rev-vdW-DF2//r2SCAN+rVV10 predicts that the etch step (*Si)2(*SiH)SiH + HCl(g) → (*Si)2SiHCl + *SiH2 (HCl breaking the Si-Si dimer bond; biaxially strained by -2%) on (2×1)-reconstructed Si(100) surface with each dimer atom capped by a single H (1.14 nm² slab model) (remark: r2SCAN+rVV10 missed its lab check on barriers) has an intrinsic activation barrier (referenced to the adsorbed reactants) of 1.23 eV, an energy of the transition state with respect to the infinitely separated reactants of 1.08 eV, a reverse barrier height of 1.92 eV and an overall E_a (max. rise from any state to a later state) of 1.23 eV.
rev-vdW-DF2//r2SCAN+rVV10 gives the etch step (*O)3Si(SH) + HCl(g) → (*O)3SiCl + H2S(g) (HCl replacing SH) on hydroxylated (101) face of α-cristobalite (SiO2) bearing 4.9 Q³ silanols per nm² (1.63 nm² slab model) (remark: r2SCAN+rVV10 missed its lab check on barriers; a higher saddle may lie on the way; a lower path may exist; the saddle covers only a later part of the step) an intrinsic activation barrier (referenced to the adsorbed reactants) of 1.20 eV, an energy of the transition state with respect to the infinitely separated reactants of 0.85 eV and an overall activation barrier including desorption (largest uphill energy difference from any state to a later one) of 1.21 eV.